First-principles data

a-InGaZnO4 (cooling rate 270 K/ps), Zn atom (bonded to 4 O; 3.88 Å from the defect) at an O vacancy (charge +2; the missing O was bonded to 2 In and 1 Ga; nearest metals Ga at 1.9 Å, In at 2.4 Å, In at 2.6 Å, Ga at 3.5 Å and Ga at 3.5 Å) | r2SCAN meta-GGA (remark: such values missed their lab check; a learned potential made the glass) | ⁶⁷Zn quadrupolar coupling constant C_Q: -12.6 MHz | electric-field-gradient (EFG) asymmetry η: 0.84